tetragonal MgLi₂SiSe₄ (space group No. 121) / r2SCAN meta-GGA / elastic modulus C33: 47.49 GPa / elastic modulus C44: 20.00 GPa / max. Γ phonon freq. (computed cell): 446.5 cm-1 / isotropic Poisson ratio (VRH): 0.308 / polycrystalline longitudinal elastic wave velocity vl: 4.266 km s⁻¹ / vt (polycrystal): 2.248 km s⁻¹
tetragonal AuAg₄ (space group No. 139) / DFT (PBEsol) / elastic modulus C33: 155.1 GPa / elastic modulus C44: 50.73 GPa / isotropic Poisson ratio (VRH): 0.379 / polycrystalline longitudinal elastic wave velocity vl: 3.745 km s⁻¹ / vt (polycrystal): 1.653 km s⁻¹ / θD^el: 217.3 K
tetragonal Ta₄Pt₅Zn (space group No. 123) / DFT (PBEsol) / elastic modulus C33: 396.1 GPa / elastic modulus C44: 146.5 GPa / isotropic Poisson ratio (VRH): 0.290 / polycrystalline longitudinal elastic wave velocity vl: 4.687 km s⁻¹ / vt (polycrystal): 2.548 km s⁻¹ / θD^el: 339.2 K
InBN2 (space group I-42d) / DFT (PBEsol) / elastic modulus C33: 251.0 GPa / elastic modulus C44: 174.4 GPa / isotropic Poisson ratio (VRH): 0.271 / polycrystalline longitudinal elastic wave velocity vl: 7.699 km s⁻¹ / vt (polycrystal): 4.313 km s⁻¹ / θD^el: 674.3 K
Zr4AuAg (space group P4/mmm) / DFT (PBEsol) / elastic modulus C33: 149.7 GPa / elastic modulus C44: 70.98 GPa / isotropic Poisson ratio (VRH): 0.341 / polycrystalline longitudinal elastic wave velocity vl: 4.467 km s⁻¹ / vt (polycrystal): 2.194 km s⁻¹ / θD^el: 267.9 K
tetragonal Ba₂ScO₄ (space group No. 139) / DFT (PBEsol) / elastic modulus C33: 172.2 GPa / elastic modulus C44: 40.49 GPa / isotropic Poisson ratio (VRH): 0.290 / polycrystalline longitudinal elastic wave velocity vl: 5.425 km s⁻¹ / vt (polycrystal): 2.949 km s⁻¹ / θD^el: 388.1 K
rhombohedral Pd₃AuBi₂Sb₆ (space group No. 148) / DFT (PBEsol) / elastic modulus C33: 120.8 GPa / elastic modulus C44: 36.96 GPa / isotropic Poisson ratio (VRH): 0.355 / polycrystalline longitudinal elastic wave velocity vl: 3.703 km s⁻¹ / vt (polycrystal): 1.756 km s⁻¹ / θD^el: 204.9 K
hexagonal ScNb₂B₆ (space group No. 191) / DFT (PBEsol) / elastic modulus C33: 449.7 GPa / elastic modulus C44: 260.0 GPa / isotropic Poisson ratio (VRH): 0.160 / polycrystalline longitudinal elastic wave velocity vl: 9.960 km s⁻¹ / vt (polycrystal): 6.334 km s⁻¹ / θD^el: 989.8 K
hexagonal TiIrSi (space group No. 187) / r2SCAN meta-GGA / elastic modulus C33: 345.5 GPa / elastic modulus C44: 74.45 GPa / isotropic Poisson ratio (VRH): 0.327 / polycrystalline longitudinal elastic wave velocity vl: 5.718 km s⁻¹ / vt (polycrystal): 2.901 km s⁻¹ / θD^el: 398.5 K
trigonal Ni₂AuSn₂ (space group No. 156) / DFT (PBEsol) / elastic modulus C33: 237.6 GPa / elastic modulus C44: 39.31 GPa / isotropic Poisson ratio (VRH): 0.357 / polycrystalline longitudinal elastic wave velocity vl: 4.175 km s⁻¹ / vt (polycrystal): 1.970 km s⁻¹ / θD^el: 258.4 K
BaIrGa2 (space group P63/mmc) / DFT (PBEsol) / elastic modulus C33: 98.23 GPa / elastic modulus C44: 26.93 GPa / isotropic Poisson ratio (VRH): 0.331 / polycrystalline longitudinal elastic wave velocity vl: 3.606 km s⁻¹ / vt (polycrystal): 1.811 km s⁻¹ / θD^el: 212.6 K
rhombohedral Ti₂Se₃ (space group No. 148) / GFN1-xTB (tight binding) (remark: doubtful: it relaxed to a cell whose proportions differ from the given one's by over 8%) / elastic modulus C33: 91.25 GPa / elastic modulus C44: 44.30 GPa / isotropic Poisson ratio (VRH): 0.230
tetragonal double perovskite Cs₂AgAuCl₆ / DFT (PBEsol) / elastic modulus C33: 32.46 GPa / elastic modulus C44: 6.53 GPa / isotropic Poisson ratio (VRH): 0.290 / polycrystalline longitudinal elastic wave velocity vl: 2.622 km s⁻¹ / vt (polycrystal): 1.426 km s⁻¹ / θD^el: 155.2 K
tetragonal Co₂PdAl₃ (space group No. 123) / DFT (PBEsol) / elastic modulus C33: 237.3 GPa / elastic modulus C44: 118.2 GPa / isotropic Poisson ratio (VRH): 0.278 / polycrystalline longitudinal elastic wave velocity vl: 6.727 km s⁻¹ / vt (polycrystal): 3.731 km s⁻¹ / θD^el: 537.2 K
rhombohedral CsScS₂ (space group No. 160) / DFT (PBEsol) / elastic modulus C33: 114.6 GPa / elastic modulus C44: 24.95 GPa / isotropic Poisson ratio (VRH): 0.259 / polycrystalline longitudinal elastic wave velocity vl: 4.697 km s⁻¹ / vt (polycrystal): 2.679 km s⁻¹ / θD^el: 303.4 K
hexagonal LiBC (space group No. 187) / HSE06 hybrid DFT / elastic modulus C33: 211.9 GPa / elastic modulus C44: 37.79 GPa / isotropic Poisson ratio (VRH): 0.194
Cd2GeSiP4 (space group I-4) / DFT-LDA / elastic modulus C33: 112.2 GPa / elastic modulus C44: 55.07 GPa / isotropic Poisson ratio (VRH): 0.291 / polycrystalline longitudinal elastic wave velocity vl: 5.634 km s⁻¹ / vt (polycrystal): 3.061 km s⁻¹ / θD^el: 368.0 K
tetragonal NiCu₄ (space group No. 139) / DFT (PBEsol) / elastic modulus C33: 220.6 GPa / elastic modulus C44: 103.9 GPa / isotropic Poisson ratio (VRH): 0.341 / polycrystalline longitudinal elastic wave velocity vl: 5.334 km s⁻¹ / vt (polycrystal): 2.623 km s⁻¹ / θD^el: 393.3 K
rhombohedral ZrTiSnS₆ (space group No. 146) / rVV10 / elastic modulus C33: 37.84 GPa / elastic modulus C44: 8.77 GPa / isotropic Poisson ratio (VRH): 0.272
tetragonal BaSr₂CaSb₂O (space group No. 107) / DFT (PBEsol) / elastic modulus C33: 50.71 GPa / elastic modulus C44: 19.48 GPa / max. Γ phonon freq. (computed cell): 304.1 cm-1 / enthalpy of mixing ΔH_mix from the I4mm end members BaSr₃Sb₂O and BaCa₃Sb₂O: 44.80 meV/atom / isotropic Poisson ratio (VRH): 0.242 / polycrystalline longitudinal elastic wave velocity vl: 3.805 km s⁻¹
tetragonal Sc₄GeS₃ (space group No. 139) / DFT (PBEsol) / elastic modulus C33: 238.3 GPa / elastic modulus C44: 45.89 GPa / isotropic Poisson ratio (VRH): 0.236 / polycrystalline longitudinal elastic wave velocity vl: 6.789 km s⁻¹ / vt (polycrystal): 3.988 km s⁻¹ / θD^el: 503.6 K
shandite-type Pd₃Tl₂S₂ / DFT (PBEsol) / elastic modulus C33: 111.8 GPa / elastic modulus C44: 19.77 GPa / isotropic Poisson ratio (VRH): 0.374 / polycrystalline longitudinal elastic wave velocity vl: 3.152 km s⁻¹ / vt (polycrystal): 1.414 km s⁻¹ / θD^el: 176.7 K
rhombohedral Ba₈Sr₆Ir (space group No. 148) / DFT (PBEsol) / elastic modulus C33: 25.44 GPa / elastic modulus C44: 5.66 GPa / isotropic Poisson ratio (VRH): 0.249 / polycrystalline longitudinal elastic wave velocity vl: 2.302 km s⁻¹ / vt (polycrystal): 1.330 km s⁻¹ / θD^el: 116.8 K
tetragonal Cs₂AlH₅ (space group No. 123) / r2SCAN meta-GGA / elastic modulus C33: 49.32 GPa / elastic modulus C44: 19.49 GPa / isotropic Poisson ratio (VRH): 0.198 / polycrystalline longitudinal elastic wave velocity vl: 3.537 km s⁻¹ / vt (polycrystal): 2.169 km s⁻¹ / θD^el: 263.1 K
tetragonal Ba₄SnP (space group No. 123) / DFT (PBEsol) / elastic modulus C33: 53.21 GPa / elastic modulus C44: 5.74 GPa / isotropic Poisson ratio (VRH): 0.327 / polycrystalline longitudinal elastic wave velocity vl: 2.869 km s⁻¹ / vt (polycrystal): 1.456 km s⁻¹ / θD^el: 141.0 K
Ca2Mg3Zn (space group P63/mmc) / DFT (PBEsol) / elastic modulus C33: 69.35 GPa / elastic modulus C44: 22.61 GPa / isotropic Poisson ratio (VRH): 0.233 / polycrystalline longitudinal elastic wave velocity vl: 5.170 km s⁻¹ / vt (polycrystal): 3.052 km s⁻¹ / θD^el: 344.0 K
tetragonal Sr₃Ti₂O₆ (space group No. 139) / DFT (PBEsol) / elastic modulus C33: 170.3 GPa / elastic modulus C44: 59.20 GPa / isotropic Poisson ratio (VRH): 0.272
V4In2CN (space group P-3m1) / r2SCAN meta-GGA / elastic modulus C33: 286.7 GPa / elastic modulus C44: 106.0 GPa / isotropic Poisson ratio (VRH): 0.254 / polycrystalline longitudinal elastic wave velocity vl: 6.361 km s⁻¹ / vt (polycrystal): 3.653 km s⁻¹ / θD^el: 512.0 K
trigonal Pt₅S₃Se₅Te₂ (space group No. 156) / rVV10 / elastic modulus C33: 37.36 GPa / elastic modulus C44: 16.76 GPa / isotropic Poisson ratio (VRH): 0.282
tetragonal Fe₃Al₅ (space group No. 123) / DFT (PBEsol) / elastic modulus C33: 219.9 GPa / elastic modulus C44: 148.8 GPa / isotropic Poisson ratio (VRH): 0.227 / polycrystalline longitudinal elastic wave velocity vl: 7.727 km s⁻¹ / vt (polycrystal): 4.590 km s⁻¹ / θD^el: 656.8 K
hexagonal Ta₃Se₄ (space group No. 176) / DFT (PBEsol) / elastic modulus C33: 193.3 GPa / elastic modulus C44: 72.23 GPa / isotropic Poisson ratio (VRH): 0.258 / polycrystalline longitudinal elastic wave velocity vl: 4.064 km s⁻¹ / vt (polycrystal): 2.322 km s⁻¹ / θD^el: 278.1 K
tetragonal ScVFe₂ (space group No. 123) / vdW-DF3-opt2 / elastic modulus C33: 297.9 GPa / elastic modulus C44: 67.48 GPa / isotropic Poisson ratio (VRH): 0.300 / polycrystalline longitudinal elastic wave velocity vl: 6.588 km s⁻¹ / vt (polycrystal): 3.524 km s⁻¹ / θD^el: 499.5 K